## Ag3Cd3In in I4mm
r2SCAN, from the Fermi surface results
average Drude plasma frequency: 7.59 eV

## SnBi3Sb6 in P1
r2SCAN+rVV10, from the Fermi surface results
average Drude plasma frequency: 3.65 eV

## simple cubic BaBiO3
r2SCAN+rVV10, from the Fermi surface results
average Drude plasma frequency: 4.09 eV

## Cu6AgAu6 in I4/mmm
r2SCAN, from the Fermi surface results
average Drude plasma frequency: 7.74 eV

## BiAlSe2 in R-3m
r2SCAN+rVV10, from the Fermi surface results
average Drude plasma frequency: 4.59 eV

## LuTaB4 in P6/mmm
r2SCAN, from the Fermi surface results
average Drude plasma frequency: 4.70 eV

## Cs2YBi in Cmcm
r2SCAN, from the Fermi surface results
average Drude plasma frequency: 2.25 eV

## Mo3Pd4 in R-3
r2SCAN, from the Fermi surface results
average Drude plasma frequency: 2.74 eV